First-principles data

compound & symmetry & system & measured & theory & result \\
\hline
TiSe & No. 62 & - & TiSe (phase not stated): formation enthalpy = -222 kJ/mol (298.15 K, provisional value, uncertainty 42 kJ/mol, phase homogeneity range uncertain, calorimetry) & PBEsol & E$_{f}$ -1.21 eV atom⁻¹ \\
NbMoS4 & P-6m2 & neutral S vacancy (next to 3 Mo), 24-atom cell & - & PBE+D3(BJ) & average nearest-neighbor outward relaxation at the defect site -0.017 Å; largest displacement of a host atom 0.060 Å \\
MgSn$_{5}$O$_{6}$ & No. 25 & - & - & r2SCAN+D3(BJ) & lattice parameter a 3.783 Å; lattice constant b 11.40 Å; unit-cell parameter c 4.777 Å; density 5.752 g/cm3; average nearest-neighbor distance 2.127 Å; average layer spacing d$_{avg}$ 4.777 Å \\
α-cristobalite-like CO2 & P41212 & (100) surface, 8.1 Å film & - & PBEsol & E$_{vac}$ − E$_{VBM}$ 8.32 eV \\